{"formula": "orthorhombic Ti2NbSn", "sg": "Ama2, #40", "xc": "r²SCAN+D3(BJ)", "mean atomic volume [Å3/atom]": 17.8}